DFT results

Zn4IrSc5 (#123) was studied in DFT (PBEsol), where its average DOS within approximately ±0.4 eV of the Fermi level equals 0.739 states/eV per atom.
A Zn substitutional on Ga (Zn_Ga) in Ga2AgNb (#123) (1/16 substitution) was studied in hybrid DFT (HSE06), where its average DOS within approximately ±0.4 eV of the Fermi level equals 0.228 states/eV per atom.
ordered Hf0.75Zr0.25Se0.25Te1.75 (#8) was studied in OFR2, where its average DOS within approximately ±0.4 eV of the Fermi level equals 0.239 states/eV per atom.
A Rh substitutional on Co (Rh_Co) in delafossite CoPdO2 (#166) (1/7 substitution) was studied in PBEsol+U, where its average DOS within approximately ±0.4 eV of the Fermi level equals 0.216 states/eV per atom.
Within r2SCAN+D3(BJ)-ATM, Pd7B3 (P63mc) is found to have an average DOS within approximately ±0.4 eV of the Fermi level of 0.321 states/eV per atom.
Within hybrid DFT (HSE06), Nb3CaO8 (#8) is found to have an average DOS within approximately ±0.4 eV of the Fermi level of 0.206 states/eV per atom.
Within LAK, AlPt2Mg (#139) is found to have an average DOS within approximately ±0.4 eV of the Fermi level of 0.262 states/eV per atom.
A neutral In monovacancy (V_In) (site 5 of 5) in In5AgNi2Pd2 (#156) (30-atom host supercell) was studied in DFT (LDA), where its average DOS within approximately ±0.4 eV of the Fermi level equals 0.513 states/eV per atom.